{"formula": "Pb2FeIrO8", "sg": "Cmmm", "xc": "r2SCAN", "electrons per atom (filled shells, Pb 6s)": 0.9, "band centre from the Fermi level (filled shells, Pb 6s) [eV]": -8.11, "electrons per atom (filled shells, Pb 6p)": 0.8, "band centre from the Fermi level (filled shells, Pb 6p) [eV]": -4.85, "electrons per atom (filled shells, Fe 3d)": 5.7, "band centre from the Fermi level (filled shells, Fe 3d) [eV]": -4.85}